Calculated properties

| formula | space group | method | remark | mixing energy relative to Hf2GeSiO8 and Zr2GeSiO8 in the I-4 structure [meV/atom] |
|---|---|---|---|---|
| HfZrGeSiO8 | I-4 | PW91 | doubtful: it includes the strain energy of another functional's geometry | -0.097 |